H_i defect in amorphous In-Si-Zn oxide, cation ratio In:Si:Zn = 3:1:2, N = 145 atoms, sample 1, EF − E_CBM = 0, with respect to ½H₂
functional: HSE06 (relaxed in HSE06)
remark: a learned potential made the glass; not checked against measurements; includes a lasting rearrangement of the glass
formation energy at the most stable site (charge -1, as a hydroxyl beside two trapped electrons): 0.40 eV